Simulation summary

clean hexagonal La2O3(0001), S atom (in SH; bonded to H, and to 3 La of the surface) of reacted H2S (split into SH (on La) and H (on O)), coverage 0.83 per nm²; r²SCAN ΔSCF on r²SCAN+rVV10 geometries (remark: not checked against measurements; other products may be lower); ΔBE_initial(S 2p3/2) vs. S bonded to 2 H in H2S(g) -1.64 eV